First-principles data

| Compound | Space group | System | Method | Result |
|---|---|---|---|---|
| Nb-Mo compound NbMo | Pm-3m | (310) face | r²SCAN | surface energy σ 3.10 J m-2 |
| Mo3NiSi6P12 | P31m | temperature: 300 | Boltzmann equation in PET-MAD, on a structure that the potential relaxed and DFT didn't | wave-like tunneling fraction of κL at 300 K from the Boltzmann transport equation with a machine learning potential 6.88 %; four-phonon scattering fraction for heat-carrying phonons at 300 K (BTE, MLIP) 6.3 %; κ-weighted median phonon MFP (MLIP, BTE, 300 K) 29.3 nm; phonon thermal conductivity along a at 300 K from the BTE with MLIP force constants 7.03 W m-1 K-1; κph,b (300 K, MLIP + BTE) 7.03 W m-1 K-1; MLIP-based BTE lattice thermal conductivity along c at 300 K 1.23 W m-1 K-1 |
| barium actinium carbide BaAcC4 | C2/m | - | r²SCAN | heat of formation -0.17 eV per atom |
| hafnium tungsten carbide HfWC2 | P63/mmc | - | r²SCAN | ρ_calc 14.35 g cm⁻³; energy of cohesion 8.00 eV per atom; total DOS at the Fermi energy 0.025 per eV per atom |
| Th2As3S | Pmma | - | r2SCAN+rVV10 | ρ_calc 8.60 g cm⁻³; energy above the lowest-energy combination of other phases -29 meV atom⁻¹; energy of cohesion 5.72 eV per atom; total DOS at the Fermi energy 0.20 per eV per atom |
| HgGa2SiAs4 | I-42m | - | r2SCAN+rVV10 | bulk elastic modulus 73 GPa |
| silver uranium sulfide AgUS3 | C2/m | - | r2SCAN with independent particles and HSE06's gap | variation of the optical absorption onset with polarisation 0.18 eV; ion-clamped dielectric constant within the independent-particle approximation (IPA) 8.48; theoretical maximum solar cell efficiency for a film 30 nm thick 17.8 %; absorption coefficient at 589 nm 25.54 per μm |
| Ba3Sr2In2Se6 | R-3m | - | HSE06 | computed energy gap 1.31 eV |